First-principles data

| crystal | space group | case | expt. | functional | remark | formation energy [eV per atom] |
|---|---|---|---|---|---|---|
| Cd2Mg2SeTe3 | No. 42 | - | - | WC | doubtful: it includes the strain energy of another functional's geometry | -0.7 |
| Bi2Cd3S2Cl8 | No. 12 | - | - | PBE+D3 | doubtful: it includes the strain energy of another functional's geometry | -1.0 |
| YNbSe4 | P-4m2 | - | - | GGA-PBEsol | - | -0.9 |
| Zn2Pb2SSe3 | No. 6 | - | - | PBE+SOC | doubtful: it includes the strain energy of another functional's geometry | -0.4 |
| Ga2NP | No. 187 | - | - | PBE+D3(BJ) | - | 0.4 |
| platinum copper germanide PtCuGe2 | No. 58 | - | - | r2SCAN meta-GGA | doubtful: it includes the strain energy of another functional's geometry | -0.2 |
| intermetallic SrCa2MgPb2 | No. 31 | - | - | vdW-DF-cx | doubtful: it includes the strain energy of another functional's geometry | -0.4 |
| scandium indium gallium oxide Sc2InGaO6 | No. 164 | - | - | PW91 | doubtful: it includes the strain energy of another functional's geometry | -2.5 |
| intermetallic Ag5PdSn2 | No. 6 | - | - | GGA-PBEsol | - | -0.1 |
| cadmium zinc sulfide CdZnS2 | No. 187 | started as P-6m2 | - | DFT-LDA | - | -0.6 |
| Ge2SbPTe5 | P3m1 | - | - | DFT-LDA | - | 0.0 |
| Rb2NbCl6 | Fm-3m | - | formation enthalpy = -1619 kJ/mol, or -1.864 eV/atom | PET-OMAD-S (machine-learned potential) | - | -1.7 |
| spinel cadmium thiochromite | No. 227 | - | - | GGA-PBEsol | - | -0.7 |
| indium scandium nitride InSc4N5 | No. 166 | - | - | PET-OMat-S (machine-learned potential) | - | -1.5 |
| MoSn | P213 | - | - | GGA-PBEsol | - | 0.2 |
| intermetallic CdCoAl4 | No. 51 | - | - | GGA-PBEsol | - | -0.2 |